Q: What does MACE-MPA-0 (machine-learned potential) give for Mn$_{Zr}$ in Zr$_3$Ta$_2$Ge$_3$ [P6$_3$/mcm, no. 193] (1 out of 12)?
A: The ΔE$_{sub}$ is 2.0 eV.

Q: What does HSEsol give for Zn$_4$Al [R$\bar{3}$m, no. 166]?
A: The near-Fermi-level density of states (DOS, window half-width ≈ 0.2 eV) is 0.255 states/eV per atom.

Task: estimate the PBEsol result for CdHg$_4$STe$_4$ [Imm2, no. 44].
Answer: enthalpy of formation -0.2 eV atom⁻¹

Q: What does HSE06 give for Pb$_4$CdS$_5$ [I4, no. 79]?
A: The unit cell dimension a is 9.263 Å, the unit cell dimension c is 5.960 Å, the density ρ is 7.153 g cm⁻³, the mean nearest-neighbor separation is 2.768 Å and the shortest interatomic distance is 2.687 Å.